[rev-vdW-DF2] triclinic ordered SiSbTe1.5S1.5 in P1: strong-absorption onset (α = 10 μm⁻¹) = 1.498 eV, reflectivity R(λ = 589 nm) = 48.58 %, index of refraction n for 589 nm light = 4.738, index of refraction n for 193 nm light = 1.476, optical constant k at λ = 193 nm = 2.014
[HSE12] cubic Rh2NiSn in Fm-3m, (110)-oriented surface, 4.3-Å-thick slab: electronic density of states near the Fermi level (within about 0.2 eV) = 0.217 states/eV per atom, spin polarization P close to the Fermi level = 15.30 %, maximum atom-resolved spin moment = 1.543 μ_B
[DFT (PBEsol)] MoPt3Pd3, film, in (0001) orientation,, around 9 Å in thickness, indices relative to the ordered structure's axes, outermost Pd exchanged for Au: mean nearest-neighbour distance = 2.679 angstrom, thickness t measured between outermost atomic centres = 7.172 angstrom, substituent–host NN distance in the slab = 2.706 angstrom
[DFT (PBEsol)] monoclinic In8N4P2SbAs in Cm: electronic density of states near the Fermi level (within about 0.4 eV) = 0.137 states/eV per atom, In4N2PAs–In4N2PSb mixing energy (R3m endmembers as reference) = 3.077 meV atom⁻¹
[DFT (PBEsol)] LaY2RhPd2Sn3 in Amm2, (010) surface, 19.4 Å film: surface energy per unit area = 1.37 J/m²
[PBEsol+DMFT] monoclinic Mg3La4Co2 in P2/m, (110)-oriented surface, 6.6-Å-thick slab: largest persistent d-electron local moment in the paramagnet = 0.134 μ_B, largest unscreened (instantaneous) d-shell local moment = 1.397 μ_B, ratio of the quasiparticle effective mass to the band mass = 1.060
[CHGNet 0.3.0 (machine-learned potential)] tetragonal GdCoSi3 in I4mm, (100)-oriented surface, 6.0-Å-thick slab: surface energy per unit area = 0.90 J/m²
[HSE06 hybrid DFT] monoclinic MnPtSe3S in Pm (remark: doubtful: it includes the strain energy of another functional's geometry): MnPtSe4–MnPtS4 mixing energy (P2/m endmembers as reference) = 8.940 meV atom⁻¹
[DFT-LDA] orthorhombic ZrCuGa in Pnma, Fe replacing Cu (Fe_Cu), 1 in every 8 substituted (remark: doubtful: it includes the strain energy of another functional's geometry): energy of substitution = 0.26 eV
[HSE06 hybrid DFT] KCdSbCl6 in P312: computed band-gap energy = 4.28 eV
[rev-vdW-DF2] monoclinic SnHfNb2S8 in P2/m: electronic density of states near the Fermi level (within about 0.4 eV) = 0.426 states/eV per atom
[HSE06 hybrid DFT] thoreaulite (Ta2SnO6), Nb replacing Ta (Nb_Ta), 1 in every 8 substituted: computed largest gap near EF = 2.957 eV, computed HOMO-LUMO energy gap ΔEHL = 2.957 eV
[r2SCAN meta-GGA] tetragonal Cs3FeBr5 in I4/mcm, Se replacing Br (Se_Br) (next to 1 Fe), 1 in every 20 substituted: energy of substitution = 1.31 eV
[DFT (PBEsol)] monoclinic Ti2NiAs in P21/m, (100)-oriented surface, 9.3-Å-thick slab: electronic density of states near the Fermi level (within about 0.2 eV) = 0.995 states/eV per atom
[mBEEF] PbSnS2, film, in (10-10) orientation,, film thickness ~8 Å, {211}-oriented with respect to the parent cubic axes: ionization potential = 4.64 eV
[r2SCAN meta-GGA] Ba4As in R-3m: electronic density of states near the Fermi level (within about 0.4 eV) = 1.030 states/eV per atom
[r2SCAN meta-GGA] orthorhombic CaMnOS in Cmc21, (100)-oriented surface, 5.6-Å-thick slab (remark: not the ground state): surface energy per unit area = 0.91 J/m²
[DFT (PBEsol)] orthorhombic Sr2ZnAsBi in Cmc21: average volume per atom = 30.0 Å³ per atom
[HSE06 hybrid DFT] BaSrNCl in R3m: computed direct gap Eg,dir = 2.535 eV
[HSE06 hybrid DFT] CuAg3Zn2Si2S8 in C2: density ρ = 4.240 g/cc, mean nearest-neighbour distance = 2.253 angstrom, a = 7.979 angstrom, b-axis lattice constant = 10.21 angstrom, lattice constant c = 7.984 angstrom, angle β between the conventional lattice vectors a and c = 90.10 degrees
[MACE-MPA-0 (machine-learned potential)] tetragonal ordered AlP0.25As0.25Sb0.5 in I-4, neutral As-site vacancy (V_As), relative to the pure elements, supercell of 40 atoms: formation energy E_f = 3.08 eV
[DFT (PBEsol)] orthorhombic Ag21Al2Sn in Immm: electronic density of states near the Fermi level (within about 0.4 eV) = 0.261 states/eV per atom, Ag7Al–Ag7Sn mixing energy (Fm-3m endmembers as reference) = -3.348 meV atom⁻¹
[DFT (PBEsol)] Ti4Nb3Pt2 in P-3m1, neutral Ti vacancy (next to 4 Nb, 4 Pt and 6 Ti), 36-atom cell, from the pure elements: formation energy E_f = 3.11 eV
[DFT (PBEsol)] tetragonal PbSe2 in I4/mcm, Sb replacing Se (Sb_Se), 1 in every 16 substituted: energy of substitution = 0.75 eV